Ga₈SbAs₇ (No. 216), As 3d5/2 by hybrid DFT (HSE06) => binding energy relative to the valence band maximum 40.20 eV
pyrite-type GeN₂, Ge 3d, reference: germanium, in space group 227 by DFT (r2SCAN) => binding energy relative to the valence band maximum 29.86 eV, XPS binding energy shift 0.50 eV, initial-state contribution to the core-level shift 0.15 eV, BE shift due to core-hole screening 0.35 eV
Ba₂CuSi₂O₇ (No. 113), Si 2p, reference: silicon, in space group 227 by DFT (r2SCAN) => binding energy relative to the valence band maximum 99.69 eV, XPS binding energy shift 0.90 eV, initial-state contribution to the core-level shift -1.14 eV, BE shift due to core-hole screening 2.04 eV
hexagonal perovskite Ba₅Nb₄O₁₅, Nb 3d, reference: niobium, in space group 229 by DFT (r2SCAN) => binding energy relative to the valence band maximum 204.45 eV, XPS binding energy shift 2.15 eV, initial-state contribution to the core-level shift 0.31 eV, BE shift due to core-hole screening 1.84 eV
Mg₃CdTe₄ (No. 215), Cd 3d5/2 by hybrid DFT (HSE06) => binding energy relative to the valence band maximum 401.84 eV
BaMn₂(P₂O₇)₂ (No. 2), P 2p3/2 by hybrid DFT (HSE06) => binding energy relative to the valence band maximum 130.69 eV
Gd₂TiO₅ (No. 62), O 1s by hybrid DFT (HSE06) => binding energy relative to the valence band maximum 526.25 eV
Cs₂Zr(IO₃)₆ (No. 148), O 1s, reference: IrO2, in space group 136 by DFT (r2SCAN) => binding energy relative to the valence band maximum 528.47 eV, XPS binding energy shift -1.53 eV, initial-state contribution to the core-level shift -3.07 eV, BE shift due to core-hole screening 1.54 eV
GaAl7O12 (R-3), Al 2p3/2 core level by hybrid DFT (HSE06) => binding energy relative to the valence band maximum 70.87 eV
Zn(H₂PO₂)₂ (No. 51), O 1s, reference: IrO2, in space group 136 by DFT (r2SCAN) => binding energy relative to the valence band maximum 529.44 eV, XPS binding energy shift -0.56 eV, initial-state contribution to the core-level shift -3.30 eV, BE shift due to core-hole screening 2.73 eV
Cd₇ZnTe₈ (No. 216), Te 3d, reference: NiTe2, in space group 164 by DFT (r2SCAN) => binding energy relative to the valence band maximum 572.06 eV, XPS binding energy shift -0.56 eV, initial-state contribution to the core-level shift -1.48 eV, BE shift due to core-hole screening 0.92 eV
BaPdCr₂O₈ (No. 147), Cr 2p3/2 by hybrid DFT (HSE06) => binding energy relative to the valence band maximum 576.05 eV
geikielite (MgTiO₃), Ti 2p, reference: titanium, in space group 194 by DFT (r2SCAN) => binding energy relative to the valence band maximum 454.89 eV, XPS binding energy shift 1.09 eV, initial-state contribution to the core-level shift -1.00 eV, BE shift due to core-hole screening 2.09 eV
rutile (TiO₂), O 1s by hybrid DFT (HSE06) => binding energy relative to the valence band maximum 526.69 eV
MgCuP (P4/nmm), P 2p core level, reference: CoP, in space group 62 by DFT (r2SCAN) => binding energy relative to the valence band maximum 128.76 eV, XPS binding energy shift -0.74 eV, initial-state contribution to the core-level shift -1.12 eV, BE shift due to core-hole screening 0.38 eV
brannerite-type ZnV₂O₆, Zn 2p, reference: zinc, in space group 194 by DFT (r2SCAN) => binding energy relative to the valence band maximum 1019.53 eV, XPS binding energy shift -2.27 eV, initial-state contribution to the core-level shift -4.08 eV, BE shift due to core-hole screening 1.81 eV